DFT results

1. monoclinic Hg3Se2S (No. 5): HSE06+D3 magnetic moment 0.00 μB per atom